* YTiO3Cl in C2/m: r²SCAN calculated band gap 3.62 eV
* alpha-mercuric iodide: the Wannier-Mott model (on r²SCAN's masses and permittivity) radius of the exciton by the Wannier-Mott model 21.6 Å, binding energy of the exciton by the Wannier-Mott model 0.058 eV